{"compound": "α-tungsten silicide", "system": "(110) facet, 6.8 Å film", "method": "DFT (PBE)", "work function [eV]": 4.32, "experiment": "WSi2 (I4/mmm): work function = 4.62 eV"}